{"formula": "Al(CH3)F* splitting into AlF* and CH3* on the (110) facet of D0₂₃-ZrAl3, Al-terminated", "xc": "RPBE//rev-vdW-DF2", "ETS − EIS, with the adsorbed reactant as initial state [eV]": 0.52}
{"formula": "the reaction Rh(acac)(CO)2* → Rh(CO)2* + acac* on Rh(111) precovered with 15.9 Zn per nm²", "case": "1.57 nm² cell, acac: acetylacetonate", "xc": "r2SCAN+rVV10//rev-vdW-DF2", "remark": "the same calculation in rev-vdW-DF2 missed its lab check on clean surfaces' barriers; the saddle is mainly another motion than the bond's breaking; the slab's lower magnetic state isn't used", "ETS − EIS, with the adsorbed reactant as initial state [eV]": 0.03, "TS energy vs. gas-phase reactant [eV]": -1.11}